First-principles data

[PBE+rVV10L] lead sulfite (P2_1/m, no. 11), (010) surface plane, 5.4 Å thin film (remark: doubtful: it includes the strain energy of another functional's geometry): surface energy σ = 0.40 J m⁻²
[DFT-LDA] In3As2Sb (I-4m2, no. 119), (100) surface plane, 8.8 Å thin film (remark: doubtful: it includes the strain energy of another functional's geometry): surface energy σ = 0.57 J m⁻²
[SevenNet-0 (machine-learned potential)] MnP-type palladium monosilicide, (001) surface plane, 6.1 Å thin film: surface energy σ = 1.04 J m⁻²
[GGA-PBEsol] In3AsSb2 (P-3m1), (10-10) surface, 3.5 Å film: surface energy σ = 0.53 J m⁻²
[GGA-PBE] MgZnO2 (Pmn21), (100) surface, 5.0 Å film: surface energy σ = 1.13 J m⁻²
[GGA-PBE] stishovite (silica) (P4_2/mnm, no. 136), (001) surface plane, 5.4 Å thin film: surface energy σ = 0.70 J m⁻² [measured: SiO2 (amorphous): mean surface energy = 0.259 J/m² (296 K, surface enthalpy, dried precipitated silica gel, heat of solution calorimetry)]
[GGA-PBEsol] hcp ruthenium, (0001) surface plane, 4.2 Å thin film: surface energy σ = 2.92 J m⁻²
[DFT-LDA] α′-InAg3 (Pm-3m, no. 221), (111) surface plane, 4.8 Å thin film: surface energy σ = 1.02 J m⁻²
[DFT-LDA] CsCNS (Pnma), (100) surface, 15.9 Å film (remark: doubtful: it includes the strain energy of another functional's geometry): surface energy σ = 0.19 J m⁻²
[CHGNet 0.3.0+D3(BJ) (machine-learned potential)] PdCs2I6 (I4/mmm, no. 139), (100) surface plane, 17.7 Å thin film: surface energy σ = 0.19 J m⁻²
[SevenNet-l3i5 (machine-learned potential)] ordered Mg0.4Cd0.6Se0.2Te0.8 (Cm, no. 8), (010) surface plane, 6.9 Å thin film: surface energy σ = 0.26 J m⁻²
[DFT-LDA] RhSn (P213), (001) surface, 10.2 Å film: surface energy σ = 1.28 J m⁻²
[PW91] tetragonal barium peroxide, (001) surface plane, 13.8 Å thin film: surface energy σ = 0.27 J m⁻²
[r²SCAN] Be2Na2O3 (P2_1/c, no. 14), (001) surface plane, 7.4 Å thin film: surface energy σ = 0.90 J m⁻²
[SevenNet-0 (machine-learned potential)] TiVO4 (Cmmm, no. 65), (010) surface plane, 6.5 Å thin film: surface energy σ = 0.32 J m⁻²
[MACE-MPA-0 (machine-learned potential)] rutile molybdenum dioxide, (100) surface plane, 11.5 Å thin film: surface energy σ = 1.12 J m⁻²